Simulation summary

When Cs2NpTa3O12 (R-3m) is calculated with r²SCAN, the n(Ta 5d) per atom summed over filled states is 2.3, the occupied Ta 5d band centre relative to the VBM is -3.47 eV, the n(O 2p) per atom summed over filled states is 4.8 and the occupied O 2p band centre relative to the VBM is -2.25 eV.

When tetragonal Tb2Pd2Pb (#127) is calculated with r²SCAN, the n(Pb 6p) per atom summed over filled states is 2.8 and the Pb 6p-band center vs. EF (occupied states) is -2.52 eV.

When orthorhombic calcium chromate (#63) is calculated with r²SCAN, the n(Cr 3d) per atom summed over filled states is 3.9, the occupied Cr 3d band centre relative to the VBM is -3.55 eV, the n(O 2p) per atom summed over filled states is 4.8 and the occupied O 2p band centre relative to the VBM is -1.94 eV.

When alpha-LiUO2(PO4) (P-1) is calculated with r²SCAN, the n(O 2p) per atom summed over filled states is 4.7 and the occupied O 2p band centre relative to the VBM is -2.51 eV.

We ran r²SCAN on Y2TiPt3Ga4 (P-4m2) and found that its n(Y 4d) per atom summed over filled states is 1.9, its Y 4d-band center vs. EF (occupied states) is -2.53 eV, its n(Ti 3d) per atom summed over filled states is 2.8, its Ti 3d-band center vs. EF (occupied states) is -1.52 eV, its n(Pt 5d) per atom summed over filled states is 8.9 and its Pt 5d-band center vs. EF (occupied states) is -3.79 eV.

When Sc2ZrNi2 (P4/mbm) is calculated with r²SCAN, the n(Sc 3d) per atom summed over filled states is 1.8, the Sc 3d-band center vs. EF (occupied states) is -1.61 eV, the n(Zr 4d) per atom summed over filled states is 3.4, the Zr 4d-band center vs. EF (occupied states) is -1.86 eV, the n(Ni 3d) per atom summed over filled states is 8.8 and the Ni 3d-band center vs. EF (occupied states) is -2.18 eV.

When Ni2PdB (Cmcm) is calculated with r²SCAN, the n(Ni 3d) per atom summed over filled states is 8.8, the Ni 3d-band center vs. EF (occupied states) is -1.97 eV, the n(Pd 4d) per atom summed over filled states is 9.2, the Pd 4d-band center vs. EF (occupied states) is -3.51 eV, the n(B 2p) per atom summed over filled states is 2.7 and the B 2p-band center vs. EF (occupied states) is -4.80 eV.

When hexagonal YNi2Ga3 (#191) is calculated with r²SCAN, the n(Ga 4p) per atom summed over filled states is 2.4 and the Ga 4p-band center vs. EF (occupied states) is -3.62 eV.

When cubic HfZrFeRu (#216) is calculated with r²SCAN, the n(Hf 5d) per atom summed over filled states is 3.0, the Hf 5d-band center vs. EF (occupied states) is -2.49 eV, the n(Zr 4d) per atom summed over filled states is 3.0, the Zr 4d-band center vs. EF (occupied states) is -2.53 eV, the n(Fe 3d) per atom summed over filled states is 6.9 and the Fe 3d-band center vs. EF (occupied states) is -1.50 eV.

We ran r2SCAN+U+rVV10 on CsTlMoBr6 (P-31c) and found that its n(Cs 5p) per atom summed over filled states is 6.0, its occupied Cs 5p band centre relative to the VBM is -7.67 eV, its n(Tl 6s) per atom summed over filled states is 1.6, its occupied Tl 6s band centre relative to the VBM is -4.40 eV, its n(Tl 6p) per atom summed over filled states is 1.1 and its n(Mo 4d) per atom summed over filled states is 4.6.

When monoclinic K2BaPbF6 (#14) is calculated with r²SCAN, the n(Pb 6p) per atom summed over filled states is 0.7, the occupied Pb 6p band centre relative to the VBM is -3.12 eV, the n(F 2p) per atom summed over filled states is 5.8 and the occupied F 2p band centre relative to the VBM is -2.37 eV.

When orthorhombic Tm2ReC2 (#62) is calculated with r²SCAN, the n(Tm 5d) per atom summed over filled states is 2.0, the n(Re 5d) per atom summed over filled states is 5.6, the Re 5d-band center vs. EF (occupied states) is -3.31 eV, the n(C 2p) per atom summed over filled states is 3.3 and the C 2p-band center vs. EF (occupied states) is -3.51 eV.

When orthorhombic SrPd2Bi (#33) is calculated with r²SCAN, the n(Pd 4d) per atom summed over filled states is 9.5, the Pd 4d-band center vs. EF (occupied states) is -2.85 eV, the n(Bi 6s) per atom summed over filled states is 1.7, the Bi 6s-band center vs. EF (occupied states) is -11.57 eV, the n(Bi 6p) per atom summed over filled states is 3.8 and the Bi 6p-band center vs. EF (occupied states) is -3.24 eV.

We ran r²SCAN on cubic SrLaIn4 (#216) and found that its n(La 5d) per atom summed over filled states is 2.3, its La 5d-band center vs. EF (occupied states) is -1.71 eV, its n(La 4f) per atom summed over filled states is 0.1, its La 4f-band center vs. EF (occupied states) is -1.12 eV, its n(In 5s) per atom summed over filled states is 1.1 and its In 5s-band center vs. EF (occupied states) is -5.48 eV.

When orthorhombic TiRuPtCu (#47) is calculated with r²SCAN, the n(Ti 3d) per atom summed over filled states is 2.8, the Ti 3d-band center vs. EF (occupied states) is -2.60 eV, the n(Ru 4d) per atom summed over filled states is 7.5, the Ru 4d-band center vs. EF (occupied states) is -2.28 eV, the n(Pt 5d) per atom summed over filled states is 9.0 and the Pt 5d-band center vs. EF (occupied states) is -3.87 eV.

When tetragonal Y2TiIr4P3 (#115) is calculated with r²SCAN, the n(P 3p) per atom summed over filled states is 3.6 and the P 3p-band center vs. EF (occupied states) is -5.42 eV.

We ran r2SCAN+U on orthorhombic V3F10 (#51) and found that its n(V 3d) per atom summed over filled states is 2.8, its V 3d-band center vs. EF (occupied states) is -3.27 eV, its n(F 2p) per atom summed over filled states is 5.6 and its F 2p-band center vs. EF (occupied states) is -4.95 eV.

When monoclinic BaCa2SnI8 (#10) is calculated with r2SCAN+rVV10, the n(Ba 5p) per atom summed over filled states is 6.0, the occupied Ba 5p band centre relative to the VBM is -12.66 eV, the n(Sn 5s) per atom summed over filled states is 2.0, the occupied Sn 5s band centre relative to the VBM is -5.26 eV, the n(Sn 5p) per atom summed over filled states is 1.6 and the n(I 5p) per atom summed over filled states is 5.6.

We ran r²SCAN on monoclinic Nb4MoRh (#10) and found that its n(Nb 4d) per atom summed over filled states is 4.2, its Nb 4d-band center vs. EF (occupied states) is -2.23 eV, its n(Mo 4d) per atom summed over filled states is 5.3, its Mo 4d-band center vs. EF (occupied states) is -2.22 eV, its n(Rh 4d) per atom summed over filled states is 8.2 and its Rh 4d-band center vs. EF (occupied states) is -3.27 eV.

When orthorhombic SrSbO2Br (#63) is calculated with r²SCAN, the n(Sb 5s) per atom summed over filled states is 1.5, the occupied Sb 5s band centre relative to the VBM is -6.44 eV, the n(Sb 5p) per atom summed over filled states is 1.6, the occupied Sb 5p band centre relative to the VBM is -3.66 eV, the n(O 2p) per atom summed over filled states is 5.1 and the occupied O 2p band centre relative to the VBM is -3.18 eV.

When tetragonal FePaGe2O8 (#119) is calculated with r2SCAN+U, the n(Fe 3d) per atom summed over filled states is 5.6, the occupied Fe 3d band centre relative to the VBM is -6.06 eV, the n(Pa 6d) per atom summed over filled states is 1.5, the occupied Pa 6d band centre relative to the VBM is -3.33 eV, the n(Pa 5f) per atom summed over filled states is 1.4 and the occupied Pa 5f band centre relative to the VBM is -2.04 eV.

When hexagonal YCu3Al2 (#191) is calculated with r²SCAN, the n(Y 4d) per atom summed over filled states is 2.3, the Y 4d-band center vs. EF (occupied states) is -2.20 eV, the n(Cu 3d) per atom summed over filled states is 9.7, the Cu 3d-band center vs. EF (occupied states) is -3.44 eV, the n(Al 3p) per atom summed over filled states is 2.6 and the Al 3p-band center vs. EF (occupied states) is -3.31 eV.

When monoclinic LiGd(CO3)2 (#15) is calculated with r²SCAN, the n(Gd 5d) per atom summed over filled states is 1.1, the occupied Gd 5d band centre relative to the VBM is -4.04 eV, the n(Gd 4f) per atom summed over filled states is 7.1, the occupied Gd 4f band centre relative to the VBM is -3.02 eV, the n(C 2p) per atom summed over filled states is 1.4 and the occupied C 2p band centre relative to the VBM is -6.08 eV.

We ran r2SCAN+rVV10 on orthorhombic C5H5NO2 (#19) and found that its n(C 2p) per atom summed over filled states is 2.6, its occupied C 2p band centre relative to the VBM is -5.18 eV, its n(H 1s) per atom summed over filled states is 0.6, its occupied H 1s band centre relative to the VBM is -6.66 eV, its n(O 2p) per atom summed over filled states is 4.7 and its occupied O 2p band centre relative to the VBM is -3.90 eV.

We ran r²SCAN on tetragonal GdMnSi (#129) and found that its n(Gd 5d) per atom summed over filled states is 2.3, its Gd 5d-band center vs. EF (occupied states) is -2.25 eV, its n(Gd 4f) per atom summed over filled states is 7.0, its Gd 4f-band center vs. EF (occupied states) is -5.35 eV, its n(Mn 3d) per atom summed over filled states is 5.6 and its Mn 3d-band center vs. EF (occupied states) is -3.28 eV.

We ran r²SCAN on tetragonal HfPdPt6 (#123) and found that its n(Hf 5d) per atom summed over filled states is 2.9, its Hf 5d-band center vs. EF (occupied states) is -3.78 eV, its n(Pd 4d) per atom summed over filled states is 9.3, its Pd 4d-band center vs. EF (occupied states) is -2.49 eV, its n(Pt 5d) per atom summed over filled states is 8.9 and its Pt 5d-band center vs. EF (occupied states) is -3.41 eV.

We ran r2SCAN+rVV10 on Rb2U2PuTe6 (C2/m) and found that its n(Rb 4p) per atom summed over filled states is 6.0, its occupied Rb 4p band centre relative to the VBM is -11.77 eV, its n(U 6d) per atom summed over filled states is 2.2, its n(U 5f) per atom summed over filled states is 3.0, its occupied U 5f band centre relative to the VBM is -0.56 eV and its n(Pu 6d) per atom summed over filled states is 2.1.

When tetragonal Ba2Sc2Bi2S (#139) is calculated with r2SCAN+rVV10, the n(Ba 5p) per atom summed over filled states is 6.0, the Ba 5p-band center vs. EF (occupied states) is -14.59 eV, the n(Sc 3d) per atom summed over filled states is 1.9, the Sc 3d-band center vs. EF (occupied states) is -2.59 eV, the n(Bi 6s) per atom summed over filled states is 1.8 and the Bi 6s-band center vs. EF (occupied states) is -11.12 eV.

We ran r²SCAN on monoclinic Sc6Pt5Al (#10) and found that its n(Sc 3d) per atom summed over filled states is 1.8, its Sc 3d-band center vs. EF (occupied states) is -2.73 eV, its n(Pt 5d) per atom summed over filled states is 9.0, its Pt 5d-band center vs. EF (occupied states) is -3.76 eV, its n(Al 3p) per atom summed over filled states is 2.6 and its Al 3p-band center vs. EF (occupied states) is -2.76 eV.

We ran r²SCAN on monoclinic Na2CaPaS4 (#10) and found that its n(Pa 6d) per atom summed over filled states is 2.4, its n(Pa 5f) per atom summed over filled states is 1.8, its occupied Pa 5f band centre relative to the VBM is -1.24 eV, its n(S 3p) per atom summed over filled states is 4.9 and its occupied S 3p band centre relative to the VBM is -3.33 eV.

We ran r²SCAN on SrCaSi (P4/nmm) and found that its n(Si 3p) per atom summed over filled states is 4.5 and its occupied Si 3p band centre relative to the VBM is -0.64 eV.

When cubic La7In (#225) is calculated with r²SCAN, the n(La 5d) per atom summed over filled states is 2.3, the La 5d-band center vs. EF (occupied states) is -0.98 eV, the n(La 4f) per atom summed over filled states is 0.1, the La 4f-band center vs. EF (occupied states) is -0.61 eV, the n(In 5s) per atom summed over filled states is 1.2 and the In 5s-band center vs. EF (occupied states) is -5.29 eV.